Calculations on Bi1 Br6 Na2 Tl1 in R3, no. 146 with r2SCAN with spin–orbit coupling yield a spin-orbit-induced spin splitting in the valence band of 17 meV, an α (VB spin splitting) of 0.24 eV Å, a SOC-induced conduction-band spin splitting of 110 meV and a k-linear conduction-band spin-splitting coefficient of 0.58 eV Å.
Calculations on Mo3 S4 Se4 W1 in P-6m2, no. 187 with r2SCAN with spin–orbit coupling yield a spin-orbit-induced spin splitting in the valence band of 440 meV and a SOC-induced conduction-band spin splitting of 3 meV.
Calculations on C8H12CdN6S4 in P2_1/c, no. 14 with r2SCAN with spin–orbit coupling yield a spin-orbit-induced spin splitting in the valence band of 0.00 meV, an α (VB spin splitting) of 0.00 eV Å, a SOC-induced conduction-band spin splitting of 0.00 meV and a k-linear conduction-band spin-splitting coefficient of 0.00 eV Å.
With r2SCAN with spin–orbit coupling, we obtain for Ag1 Rb1 S1 in P6_3/mmc, no. 194 a spin-orbit-induced spin splitting in the valence band of 0.00 meV, an α (VB spin splitting) of 0.00 eV Å, a SOC-induced conduction-band spin splitting of 0.00 meV and a k-linear conduction-band spin-splitting coefficient of 0.00 eV Å.
With r2SCAN with spin–orbit coupling, we obtain for Al1 Na1 O4 Si1 in Pca2_1, no. 29 a spin-orbit-induced spin splitting in the valence band of 0.00 meV and a SOC-induced conduction-band spin splitting of 0.00 meV.
Calculations on C6H11N3O3 in P21 with r2SCAN with spin–orbit coupling yield a spin-orbit-induced spin splitting in the valence band of 0.00 meV and a SOC-induced conduction-band spin splitting of 0.00 meV.
Calculations on Ge1 O4 Sb1 Tl1 in P2_1/m, no. 11 with r2SCAN with spin–orbit coupling yield a spin-orbit-induced spin splitting in the valence band of 0.00 meV, an α (VB spin splitting) of 0.00 eV Å, a SOC-induced conduction-band spin splitting of 0.00 meV and a k-linear conduction-band spin-splitting coefficient of 0.00 eV Å.
Calculations on C2H7NS in Cc with r2SCAN with spin–orbit coupling yield a spin-orbit-induced spin splitting in the valence band of 0.00 meV, an α (VB spin splitting) of 0.05 eV Å and a SOC-induced conduction-band spin splitting of 1 meV.